Calculated properties

At the BLYP level, a (110)-oriented Ni<sub>2</sub>V<sub>3</sub> surface (I4/mmm, No. 139) (film thickness 5.3 Å) shows a density of states within about 0.2 eV of the Fermi level of 1.335 states/eV per atom.
At the MACE-MPA-0 (machine-learned potential) level, Ni<sub>4</sub>Ru<sub>3</sub>CoSi<sub>4</sub> (Pm, No. 6) shows a bulk modulus of 219 GPa.
According to r2SCAN meta-GGA, a (10-10)-oriented FeMn<sub>3</sub>Hf<sub>2</sub> surface (P6<sub>3</sub>/mmc, No. 194) (film thickness 12.5 Å) has a work function of 3.91 eV.
According to HSE06 hybrid DFT, a neutral Mo vacancy (site 3 of 3) in a sheet of NbMo3S8 (36-atom cell, from the pure elements) (remark: doubtful: it includes the strain energy of another functional's geometry) has a defect formation energy of 7.52 eV.
At the HSE06 hybrid DFT level, Pb<sub>2</sub>HgMgP<sub>4</sub> (I-4, No. 82) shows a calculated band gap of 0.32 eV.
At the SevenNet-0 (machine-learned potential) level, Sc<sub>3</sub>NdO<sub>8</sub> (Cm, No. 8) shows a transverse speed of sound in a polycrystal of 2.915 km/s and an elastic Debye temperature of 427.9 K.
According to r2SCAN meta-GGA, a (100)-oriented Ir<sub>2</sub>MoTi<sub>3</sub> surface (Cmmm, No. 65) (film thickness 10.9 Å) has a mean distance to the nearest neighbour of 2.637 Å, a distance between the film's outermost nuclei of 8.965 Å and a shortest distance between two atoms of 2.544 Å.
According to optPBE-vdW, a neutral N vacancy in LaHfNO2 (I212121) (30-atom cell, from the pure elements) (remark: doubtful: it includes the strain energy of another functional's geometry) has a defect formation energy of 4.48 eV.